L21 AlCo<sub>2</sub>V
functional: PBEsol
lowest optical phonon frequency at Γ (imaginary shown as negative): 228.6 cm^-1

Al<sub>9</sub>Mo<sub>2</sub>Ru (P312)
functional: PBEsol
lowest optical phonon frequency at Γ (imaginary shown as negative): 117.1 cm^-1
phonon resistivity ρ<sub>ph</sub> perpendicular to c at T = 300 K: 57.10 μΩ cm
phonon-limited resistivity along the c axis at 300 K: 63.65 μΩ cm
electron-phonon interaction constant lambda: 0.651
electron MFP at 300 K: 4.091 nm

BiNaS<sub>2</sub> (I4<sub>1</sub>/amd)
functional: PBEsol
lowest optical phonon frequency at Γ (imaginary shown as negative): -49.82 cm^-1

AlGeW<sub>4</sub> (I422), keeping the Ta<sub>4</sub>AlGe lattice
functional: PBEsol
lowest optical phonon frequency at Γ (imaginary shown as negative): 76.90 cm^-1

Nb<sub>2</sub>Se (P4/nmm)
functional: r2SCAN+D3(BJ)
lowest optical phonon frequency at Γ (imaginary shown as negative): 53.20 cm^-1

C<sub>2</sub>Cl<sub>4</sub>S<sub>2</sub> (P2<sub>1</sub>/c)
functional: r2SCAN+D3(BJ)
lowest optical phonon frequency at Γ (imaginary shown as negative): 13.23 cm^-1

I<sub>3</sub>SbZn<sub>3</sub> (Pm)
functional: PBEsol
lowest optical phonon frequency at Γ (imaginary shown as negative): 30.59 cm^-1

AgCu<sub>2</sub>Zn<sub>4</sub> (I4/mmm)
functional: PET-OMAD-S (machine-learned potential)
lowest optical phonon frequency at Γ (imaginary shown as negative): 52.18 cm^-1